Computed values

Cu3PSe2S2 (Pmn21), (010) surface, ending in Cu2S2 over CuPSe, from the bulk band edges by HSE06 → VBM depth below vacuum 5.43 eV